HSE06 on r²SCAN geometries gives a Zn atom (bonded to 4 O; 3.73 Å from the defect) at an O vacancy holding one H (charge -1; as H on metal; the missing O was bonded to 2 Ga and 1 Zn; nearest metals Zn at 1.2 Å, Ga at 1.8 Å, Ga at 2.2 Å, Zn at 3.1 Å and Zn at 3.6 Å) in amorphous In-Ga-Zn-O (In:Ga:Zn = 1:3:2) (remark: such values missed their lab check; a learned potential made the glass; metals trap two of the electrons, and in HSE06 such forms are almost never as stable as charge +1; includes a lasting rearrangement of the glass; the sign means little, as η is near 1) a C_Q(⁶⁷Zn) of -23.5 MHz.
LAK on r²SCAN geometries gives a Zn atom (bonded to 4 O; 3.97 Å from the defect) at interstitial H (charge -1; as H on metal; nearest metals Zn at 1.6 Å, Zn at 1.8 Å, Zn at 1.8 Å, Zn at 2.5 Å and Zn at 3.3 Å) in indium zinc oxide (amorphous, 1 In per 3 Zn) (remark: such values missed their lab check; a learned potential made the glass; usually not the lowest form at this charge) a C_Q(⁶⁷Zn) of 20.2 MHz.
DFT (r2SCAN) gives a Zn atom (bonded to 4 O; 2.79 Å from the defect) at interstitial H (charge -1; as a hydroxyl; nearest metals Zn at 2.3 Å, Ga at 2.5 Å, Zn at 2.8 Å, Ga at 2.9 Å and Ga at 3.2 Å) in InGaZnO₄ with an amorphous structure (remark: such values missed their lab check; a learned potential made the glass; it may ionize in a larger cell; metals trap two of the electrons, and in HSE06 such forms are almost never as stable as charge +1; includes a lasting rearrangement of the glass) a C_Q(⁶⁷Zn) of -18.3 MHz and an asymmetry parameter of the nuclear quadrupole interaction of 0.80.
DFT (r2SCAN) gives a Zn atom (bonded to 4 O; 2.60 Å from the defect) at interstitial H (charge +1; as a hydroxyl; nearest metals Zn at 2.3 Å, In at 2.5 Å, Zn at 2.6 Å, In at 2.6 Å and In at 2.8 Å) in amorphous In-Ga-Zn-O (In:Ga:Zn = 2:2:1) (remark: such values missed their lab check; a learned potential made the glass) a C_Q(⁶⁷Zn) of 28.0 MHz and an asymmetry parameter of the nuclear quadrupole interaction of 0.62.
HSE06 on r²SCAN geometries gives a Zn atom (bonded to 3 O and 1 H; to 4 O without the defect; 1.77 Å from the defect) at an O vacancy holding one H (charge +1; as H on metal; the missing O was bonded to 4 Zn; nearest metals Zn at 2.0 Å, Zn at 2.0 Å, Zn at 2.0 Å, Zn at 3.0 Å and Zn at 3.4 Å) in amorphous In-Ga-Zn-O (In:Ga:Zn = 1:1:4) (remark: such values missed their lab check; a learned potential made the glass) a C_Q(⁶⁷Zn) of -13.2 MHz.
DFT (r2SCAN) predicts that a Zn atom (bonded to 4 O; 3.10 Å from the defect) at an O vacancy holding two H (charge +2; as one H on metal and a hydroxyl; the missing O was bonded to 1 Ga and 3 Zn; nearest metals Ga at 1.8 Å, Zn at 2.1 Å, Zn at 2.3 Å, Zn at 2.8 Å and Zn at 3.3 Å) in amorphous In-Ga-Zn oxide (In:Ga:Zn = 1:3:6) (remark: such values missed their lab check; a learned potential made the glass; the structure isn't a minimum in HSE06) has a C_Q(⁶⁷Zn) of 32.9 MHz and an asymmetry parameter of the nuclear quadrupole interaction of 0.72.
DFT (r2SCAN) predicts that a Zn atom (bonded to 4 O at 1.88 to 2.13 Å) in amorphous In-Ga-Zn oxide (In:Ga:Zn = 2:1:2) (defect-free, quenched sample 1) (remark: such values missed their lab check; a learned potential made the glass; the sign means little, as η is near 1) has a C_Q(⁶⁷Zn) of 41.3 MHz and an asymmetry parameter of the nuclear quadrupole interaction of 0.91.
DFT (r2SCAN) gives a Zn atom (with a share of the trapped electrons; neighbours O at 1.97, 2.01 and 2.03 Å; nearest metal In at 2.56 Å; 4.76 Å from the defect) at interstitial H (charge -1; as a hydroxyl; nearest metals In at 2.2 Å, Zn at 2.4 Å, Zn at 2.5 Å, In at 2.5 Å and In at 2.9 Å) in amorphous In-Ga-Zn-O (In:Ga:Zn = 5:1:6) (remark: such values missed their lab check; a learned potential made the glass; metals trap two of the electrons, and in HSE06 such forms are almost never as stable as charge +1; includes a lasting rearrangement of the glass) a C_Q(⁶⁷Zn) of 16.2 MHz and an asymmetry parameter of the nuclear quadrupole interaction of 0.67.
LAK on r²SCAN geometries gives a Zn atom (bonded to 4 O at 1.91 to 1.99 Å) in amorphous In-Ga-Zn-O (In:Ga:Zn = 1:2:1) (no defects, quench #4) (remark: such values missed their lab check; a learned potential made the glass) a C_Q(⁶⁷Zn) of 17.7 MHz.
HSE06 on r²SCAN geometries gives a Zn atom (bonded to 3 O; to 4 O without the defect; 1.71 Å from the defect) at an O vacancy (charge 0; the missing O was bonded to 1 Ga and 2 Zn; nearest metals Ga at 1.6 Å, Zn at 1.6 Å, Zn at 1.7 Å, Zn at 3.2 Å and Ga at 3.3 Å) in gallium zinc oxide (amorphous, 1 Ga per 5 Zn) (remark: such values missed their lab check; a learned potential made the glass) a C_Q(⁶⁷Zn) of 16.7 MHz.
DFT (r2SCAN) predicts that a Zn atom (bonded to 4 O; 3.21 Å from the defect) at an O vacancy holding one H (charge +1; as H on metal; the missing O was bonded to 2 In and 1 Ga; nearest metals Ga at 1.8 Å, In at 2.2 Å, In at 2.4 Å, Ga at 3.4 Å and Zn at 3.5 Å) in amorphous In-Ga-Zn oxide (In:Ga:Zn = 3:1:2) (remark: such values missed their lab check; a learned potential made the glass) has a C_Q(⁶⁷Zn) of 23.5 MHz and an asymmetry parameter of the nuclear quadrupole interaction of 0.67.
HSE06 on r²SCAN geometries gives a Zn atom (bonded to 4 O at 1.91 to 2.09 Å) in amorphous In-Ga-Zn-O (In:Ga:Zn = 1:1:2) (no defects, quench #4) (remark: such values missed their lab check; a learned potential made the glass) a C_Q(⁶⁷Zn) of 26.5 MHz.
LAK on r²SCAN geometries predicts that a Zn atom (bonded to 4 O at 1.93 to 2.01 Å) in amorphous Ga-Zn oxide (Ga:Zn = 1:2) (defect-free, quenched sample 2) (remark: such values missed their lab check; a learned potential made the glass) has a C_Q(⁶⁷Zn) of 26.9 MHz.